DFT results

crystal	space group	theory	result
monoclinic RaSr4Se5	C2/m	r2SCAN+rVV10	closest Sr–Se contact distance 3.09 Å; closest Ra–Se contact distance 3.28 Å
monoclinic Cs3Sm2DySe6	C2/m	r2SCAN+rVV10	closest Dy–Se contact distance 2.89 Å; closest Sm–Se contact distance 2.94 Å; closest Cs–Se contact distance 3.56 Å
hexagonal Zr6RhP2	P-62m	r2SCAN meta-GGA	closest Zr–Rh contact distance 2.64 Å; closest Zr–P contact distance 2.79 Å
rhombohedral Ti3TaTe8	R-3m	r2SCAN+rVV10	closest Ti–Te contact distance 2.77 Å; closest Ta–Te contact distance 2.79 Å
monoclinic BaMn2O4	P2_1/m	r2SCAN+U	closest Mn–O contact distance 1.90 Å; closest Ba–O contact distance 2.56 Å
rhombohedral NaTlSr2I6	R3	r2SCAN+rVV10	closest Na–I contact distance 3.18 Å; closest Sr–I contact distance 3.24 Å; closest Tl–I contact distance 3.39 Å
orthorhombic TiVC	Pnma	r2SCAN meta-GGA	closest V–C contact distance 1.99 Å; closest Ti–C contact distance 2.09 Å
C18H14Te	C2/c	r2SCAN+rVV10	closest C–H contact distance 1.08 Å; nearest-neighbour C–C distance 1.22 Å; closest C–Te contact distance 2.03 Å
monoclinic NpSbSe4	C2/m	r2SCAN+rVV10	closest Sb–Se contact distance 2.77 Å; closest Np–Se contact distance 2.81 Å
monoclinic K3ErY2O6	C2/m	r2SCAN meta-GGA	closest Er–O contact distance 2.28 Å; closest Y–O contact distance 2.30 Å; closest K–O contact distance 2.77 Å
orthorhombic MoFe2Ge3	Pmc2_1	r2SCAN meta-GGA	closest Fe–Ge contact distance 2.39 Å; closest Mo–Ge contact distance 2.56 Å
orthorhombic YRhGe3	Pmn2_1	r2SCAN meta-GGA	closest Rh–Ge contact distance 2.37 Å; closest Y–Ge contact distance 2.87 Å
tetragonal Sc4RuCu	P4/mmm	r2SCAN meta-GGA	closest Sc–Ru contact distance 2.74 Å; closest Sc–Cu contact distance 2.78 Å
VMoCr2	F-43m	r2SCAN meta-GGA	closest Mo–Cr contact distance 2.60 Å; closest V–Cr contact distance 2.60 Å; closest V–Mo contact distance 2.60 Å
Co2FeV3(PO4)6	P1	r2SCAN+U	closest P–O contact distance 1.50 Å; closest V–O contact distance 1.85 Å; closest Fe–O contact distance 1.92 Å; closest Co–O contact distance 2.12 Å
hexagonal YMgCu	P-62m	r2SCAN meta-GGA	closest Mg–Cu contact distance 2.69 Å; closest Y–Cu contact distance 3.01 Å
hexagonal Hf2Ga	P6_3/mmc	r2SCAN meta-GGA	closest Hf–Ga contact distance 2.76 Å; nearest-neighbour Hf–Hf distance 2.90 Å
Co2PdBr6	C2/c	r2SCAN+U+rVV10	closest Co–Br contact distance 2.42 Å; closest Pd–Br contact distance 2.46 Å
cubic CaLaZnGe	F-43m	r2SCAN meta-GGA	closest Ca–Zn contact distance 3.19 Å; closest La–Ge contact distance 3.19 Å; closest La–Zn contact distance 3.19 Å
monoclinic CsCoAsCl6	C2	r2SCAN+U+rVV10	closest Co–Cl contact distance 2.45 Å; closest As–Cl contact distance 2.50 Å; closest Cs–Cl contact distance 3.41 Å
Ca2MnRh3Ge4	P-4m2	r2SCAN meta-GGA	closest Rh–Ge contact distance 2.46 Å; closest Mn–Ge contact distance 2.52 Å; closest Ca–Ge contact distance 3.18 Å
tetragonal Sc2MgGaC	P4/mmm	r2SCAN meta-GGA	closest Mg–C contact distance 2.16 Å; closest Sc–C contact distance 2.24 Å; closest Sc–Ga contact distance 3.11 Å
hexagonal Y4N3S	P6_3/mmc	r2SCAN meta-GGA	closest Y–N contact distance 2.37 Å; closest Y–S contact distance 2.80 Å
monoclinic Au4ZnSn	P2/m	r2SCAN meta-GGA	nearest-neighbour Au–Au distance 2.70 Å; closest Au–Zn contact distance 2.71 Å; closest Au–Sn contact distance 2.88 Å